Calculated properties

Al adatom on Al/Sc-terminated C15 Al2Sc(110), non-reconstructed surface, lowest-γ termination | RPBE (remark: the same calculation in r2SCAN missed its lab check on pure metals' adatoms; uses lower magnetic states in which it wasn't relaxed; this ideal face wouldn't be stable in equilibrium) | barrier height for migration along the [-110] direction 1.55 eV
α-cristobalite SiO2(101) surface with 4.9 single silanol groups per nm², surface O atom (bonded to 2 Si, and to Mg of the adsorbate; 1.7 Å below the adsorbate-free surface's top heavy atom) beside the adsorbed product of the step Mg-O-H* + HfCl4 → Mg-O-HfCl3* + HCl (earlier: MgCp2 binds at O-H and loses Cp as CpH, then H2O replaces the grafted group's Cp with OH, releasing CpH), surface coverage 0.61 nm⁻² | r2SCAN+rVV10 (remark: the product may have lower forms) | minimum O–Si bond length 1.65 Å | length of the longest oxygen–silicon bond 1.66 Å | interatomic distance of the O-Mg bond (substrate to adsorbate) 2.27 Å